First-principles data

Compound & Symmetry & Theory & Result \\
\hline
rhombohedral SrZrAs₂ & R-3m, rhombohedral & r²SCAN+rVV10 & 450 nm reflectance 25 %; 550 nm reflectance 38 %; 633 nm reflectance 45 %; 650 nm reflectance 45 % \\
hexagonal YTh₂B₆C₃ & P6/mmm, hexagonal & r2SCAN & computed energy band gap 0.00 eV \\
monoclinic V₃PdC & C2/m, monoclinic & r2SCAN & V 3d electron count per atom (filled states) 3.8; centroid of the occupied V 3d PDOS (EF = 0) -2.14 eV; Pd 4d electron count per atom (filled states) 9.2; centroid of the occupied Pd 4d PDOS (EF = 0) -3.61 eV; C 2p electron count per atom (filled states) 3.3; centroid of the occupied C 2p PDOS (EF = 0) -4.58 eV \\
orthorhombic SrFe₂AsN & Cmcm, orthorhombic & r2SCAN & worst-axis ρ0λ 413 ×10⁻¹⁶ Ω m² \\